First-principles data

- BaGeAs in P-6m2: hybrid DFT (HSE06) (remark: doubtful) density of states within about 0.2 eV of the Fermi energy 0.340 states/eV per atom, average Fermi velocity 8.149 10⁵ m/s